formula	symmetry	theory	remark	total energy with respect to the P63mc structure [meV atom⁻¹]
rock-salt ZnS	Fm-3m	DFT-LDA	doubtful: it includes the strain energy of another functional's geometry	288.9